{"compound": "Mn₃O₄(OH)₂", "space_group": "C2/m, #12", "method": "r2SCAN+U+rVV10", "calculated band gap [eV]": 1.24}
{"compound": "Li₃Pd₂Tl", "space_group": "P6̄2m, #189", "method": "r2SCAN", "calculated band gap [eV]": 0.00}
{"compound": "InTaO3", "space_group": "R3", "method": "r2SCAN", "calculated band gap [eV]": 0.42}
{"compound": "TaCoIr₆", "space_group": "Fm3̄m, #225", "method": "r2SCAN", "calculated band gap [eV]": 0.00}
{"compound": "Mn4Ni7Cu2Ge3", "space_group": "Cm", "method": "r2SCAN", "calculated band gap [eV]": 0.00}
{"compound": "LiNi₃B₂", "space_group": "Cccm, #66", "method": "PBE", "calculated band gap [eV]": 0.00}
{"compound": "parakeldyshite (Na2ZrSi2O7)", "space_group": "P-1", "method": "HSE06", "calculated band gap [eV]": 6.51}
{"compound": "MgAl₃SiN₅", "space_group": "P1, #1", "method": "r2SCAN", "calculated band gap [eV]": 4.85}